## InGaZnO4 (amorphous, low density, 5.53 g/cm³), O atom (bonded to 2 In and 1 Zn; to 3 In and 1 Zn without the defect; 2.65 Å from the defect) at an O vacancy (charge +2; the missing O was bonded to 2 In and 1 Ga; nearest metals In at 2.2 Å, Ga at 2.3 Å, In at 2.4 Å, In at 3.3 Å and Ga at 3.6 Å)
r2SCAN results
remark: not checked against measurements; a learned potential made the glass; without the cell's charged background, about 0.2 eV higher per unit of positive charge; with the core hole its sign may differ
initial-state oxygen 1s core-electron binding energy minus its mean value in the film without defects: 0.30 eV
initial-state chemical shift of the O 1s XPS binding energy from the same atom's defect-free value: 0.56 eV